DFT results

## low-cristobalite SiO2(101) (single-silanol coverage: 4.9 nm⁻²), band of the O-H stretch of weakly hydrogen-bonded OH bonded to Si (the lower in wavenumber of 2 such; 3 modes per cell) at the reacting site before the step O-SiMe3* + WF6 → O-WF5* + SiMe3F (earlier: SiMe3(NMe2) binds at O-H and loses NMe2 as HNMe2), lateral cell size 1.6 nm²
r²SCAN+rVV10 results
remark: such values missed their lab check in r2SCAN+rVV10
position of the band's lowest-lying mode in the harmonic approximation: 3689 1/cm
harmonic vibrational frequency of the band's highest mode: 3697 1/cm